Calculated properties

* tetragonal (P42/nmc) ZrO2 with Co on 3.12% of the cation sites and compensating vacancies on 1.56% of the O sites, stress-free, one quasi-random Zr31CoO63 cell: r2SCAN+rVV10 (remark: this method missed its lab check) total energy relative to the ferroelectric orthorhombic phase (Pca21) 15.3 meV per formula unit
* P21/c-phase HfO₂ with 3.12% of cation sites Al, 3.12% of cation sites Sc and 1.56% of O sites vacant to compensate charge, cell and ions relaxed to zero stress, single Hf₃₀AlScO₆₃ SQS cell: r2SCAN+rVV10 (remark: not checked against measurements) total energy relative to the ferroelectric orthorhombic phase (Pca21) -45.0 meV per formula unit